With HSE06, we obtain for bismuth at the silicon position (Bi$_{Si}$) in β-cristobalite SiO$_{2}$ (I-42d, #122) (25% Bi) a mean distance from the doped site to its 4 nearest neighbours of 2.097 Å and a change in volume per atom of 9.110 %.